DFT results

According to r²SCAN+rVV10, Lu(OH)2Cl [P2_1/m] has a calculated Eg (1L) of 4.90 eV.
At the r²SCAN+rVV10 with HSE06 band edges level, N on Bi's site in LaPdBi [F-43m] (in the growth that favours it most) shows a defect formation energy at the valence band maximum (q = +1) of 4.23 eV and a defect formation energy at the valence band maximum (q = 0) of 3.23 eV.
At the r²SCAN+rVV10 level, a random alloy of Pb0.891Mg0.109S [Fm-3m] shows a cell volume per atom of 25.4 Å³/atom.
According to r²SCAN+rVV10 with HSE06 band edges, a vacancy on the Mg sublattice in AgMg2InTe4 [I-42m] (in the growth that favours it most) (remark: further charges may be stable) has a defect formation energy E^f for a mid-gap Fermi level of 1.21 eV.